Computed values

[hybrid DFT (HSE06)] Zn on Al's site near the interface of amorphous Al2O3 on amorphous InGaZn4O7, 0.4 Å into the amorphous InGaZn4O7 from interface 1, at a site bonded to 5 O (remark: one site in one model; the glass itself may hold the carrier; this method missed its lab check): transition level above valence band of amorphous InGaZn4O7 (0/-1) = 0.70 eV, transition level below conduction band of amorphous InGaZn4O7 (0/-1) = 1.78 eV, transition level above valence band of amorphous Al2O3 (0/-1) = 0.54 eV, transition level below conduction band of amorphous Al2O3 (0/-1) = 4.90 eV